First-principles data

Calculations on Nb(110) with adsorbed H<sub>2</sub>S and no other surface species or termination layer (molecular adsorption, coverage 0.81 nm⁻²) with RPBE (remark: at best metastable, as a reacted form is lower in r2SCAN+rVV10) yield a shortest bond from adsorbate S to surface Nb of 2.57 Å.